Within RPBE on rescaled r²SCAN geometries, a self-supporting film (orientation (100), thickness 0.8 nm) of Al in Fm-3m, cubic (4-layer slab) is found to have a Fermi-level DOS per atom of 0.444 states/(eV atom).
A freestanding 0.6-nm-diameter nanowire oriented along the [2-1-10] direction of WC in P-6m2, hexagonal (8-atom W4C4 repeat unit) was studied in DFT (r2SCAN), where its Fermi-level DOS per atom equals 0.369 states/(eV atom).
Randomly placed Al atoms on Ta sites in Ta in Im-3m (3.0 per 100 lattice sites) was studied in LDA on PBEsol geometries, where its Fermi-level DOS per atom equals 1.2 states/(eV atom).
Within LDA on PBEsol geometries, N atoms randomly occupying interstitial sites in NiSi2 in Fm-3m, cubic (c = 5.8/100 per lattice site) (remark: not fully relaxed) is found to have a Fermi-level DOS per atom of 0.26 states/(eV atom).
A free-standing 0.42 nm diameter [100] nanowire of NiSi in Pnma (6 atoms per repeat, as Ni3Si3) was studied in PBEsol on rescaled r²SCAN geometries (remark: partly reconstructed from the ideal cut), where its electronic DOS per atom at the Fermi energy (smearing applied, Fermi energy in the bandgap) equals 0.0632 states/(eV atom).
Within DFT (PBEsol), randomly distributed substitutional Si on Ti sites in TiN in Fm-3m, cubic (5.8 defects per 100 lattice sites, i.e. 12% of the Ti sublattice) is found to have a Fermi-level DOS per atom of 0.39 states/(eV atom).
Randomly distributed substitutional Li on Al sites in LiAl3 in Pm-3m, cubic (5.8 defects per 100 lattice sites, i.e. 8% of the Al sublattice) was studied in DFT (PBEsol), where its Fermi-level DOS per atom equals 0.34 states/(eV atom).
Within r²SCAN on PBEsol geometries, randomly distributed substitutional C on Si sites in TiSi2 in Fddd, orthorhombic (2.9 defects per 100 lattice sites, i.e. 4% of the Si sublattice) is found to have a Fermi-level DOS per atom of 0.35 states/(eV atom).
A self-supporting film (orientation (110), thickness 0.67 nm) of Mo in Im-3m, cubic (thickness: 3 atomic layers, adsorbate: F (ordered, top side only), coverage: 7.1 atoms/nm²) was studied in DFT (r2SCAN), where its DOS at EF per conductor atom equals 0.647 states/(eV atom).
Within DFT (r2SCAN), a self-supporting film (orientation (100), thickness 0.43 nm) of Mo2N in I41/amd, tetragonal (2-layer slab) is found to have a Fermi-level DOS per atom of 0.966 states/(eV atom).
A freestanding 0.6-nm-diameter nanowire oriented along the [111] direction of AlMo3 in Pm-3n, cubic (16-atom Al4Mo12 repeat unit) was studied in RPBE on rescaled r²SCAN geometries (remark: functionals differ widely on its moments; its moments gain little, and may vanish with more k-points), where its Fermi-level DOS per atom equals 0.665 states/(eV atom).
A freestanding 0.92-nm-diameter nanowire oriented along the [2-1-10] direction of TaN in P-6m2, hexagonal (18-atom Ta9N9 repeat unit) was studied in PBEsol on rescaled r²SCAN geometries (remark: functionals differ widely on its moments; another spin state competes), where its Fermi-level DOS per atom equals 0.336 states/(eV atom).
A freestanding 0.47-nm-diameter nanowire oriented along the [010] direction of RhSi in Pnma, orthorhombic (4-atom Rh2Si2 repeat unit) was studied in PBEsol on rescaled r²SCAN geometries, where its Fermi-level DOS per atom equals 0.730 states/(eV atom).
A self-supporting film (orientation (111), thickness 0.62 nm) of Cu in Fm-3m, cubic (thickness: 3 atomic layers, adsorbate: H (ordered, top side only), coverage: 9 atoms/nm²) was studied in DFT (r2SCAN), where its DOS at EF per conductor atom equals 0.236 states/(eV atom).
Within PBEsol + non-self-consistent spin-orbit coupling on rescaled r²SCAN geometries, a free-standing 0.58 nm diameter [100] nanowire of RhAl in Pm-3m (6 atoms per repeat, as Al3Rh3) is found to have a Fermi-level DOS per atom of 0.642 states/(eV atom).
Within DFT (r2SCAN), a self-supporting film (orientation (10-10), thickness 0.84 nm) of MoP in P-6m2, hexagonal (non-symmetric slab, 6 layers of atoms, phosphorus-terminated upper face decorated with ordered hydrogen adatoms at an areal density of 9.7 nm⁻²) is found to have a DOS at EF per conductor atom of 0.664 states/(eV atom).
Within LDA on PBEsol geometries, randomly placed interstitial H atoms in Al3Sc in Pm-3m (5.8 per 100 lattice sites, begun on the site that a learned potential chose) (remark: the interstitials may not be on their most stable site) is found to have a Fermi-level DOS per atom of 0.34 states/(eV atom).
Vacancies created by randomly removing V atoms in VSi2 in P6222, hexagonal (5.8 defects per 100 lattice sites, i.e. 17% of the V sublattice) was studied in DFT (PBEsol), where its Fermi-level DOS per atom equals 0.41 states/(eV atom).
Within DFT (PBEsol), randomly located hafnium vacancy defects (V_Hf) in HfN in Fm-3m, cubic (12.0 defects per 100 lattice sites, i.e. 24% of the Hf sublattice) is found to have a Fermi-level DOS per atom of 0.076 states/(eV atom).
A freestanding 0.48-nm-diameter nanowire oriented along the [001] direction of TiSi in Pnma, orthorhombic (6-atom Ti3Si3 repeat unit) was studied in PBEsol on rescaled r²SCAN geometries (remark: partly reconstructed from the ideal cut; functionals differ widely on its moments), where its Fermi-level DOS per atom equals 0.750 states/(eV atom).
Within LDA on PBEsol geometries, N atoms randomly occupying interstitial sites in MoSi2 in I4/mmm, tetragonal (c = 12.2/100 per lattice site) (remark: not fully relaxed) is found to have a Fermi-level DOS per atom of 0.18 states/(eV atom).
A self-supporting film (orientation (001), thickness 0.63 nm) of IrSi in Pnma, orthorhombic (8-atomic-layer slab, Si-terminated on both sides, unrelaxed spacing of 0.89 Å to the subsurface Ir layer) was studied in PBEsol on rescaled r²SCAN geometries, where its Fermi-level DOS per atom equals 0.403 states/(eV atom).
Within DFT (r2SCAN), a free-standing 0.95 nm diameter [001] nanowire of TiAl in P4/mmm (indices of the four-atom cell, 18 atoms per repeat, as Al9Ti9) (remark: magnetic here, unlike the bulk, perhaps spuriously; a lower magnetic state may have been missed) is found to have a Fermi-level DOS per atom of 0.395 states/(eV atom).
A freestanding 0.59-nm-diameter nanowire oriented along the [100] direction of AlIr in Pm-3m, cubic (6-atom Al3Ir3 repeat unit) was studied in PBEsol on rescaled r²SCAN geometries (remark: functionals differ widely on its moments; its moments gain little, and may vanish with more k-points), where its Fermi-level DOS per atom equals 0.883 states/(eV atom).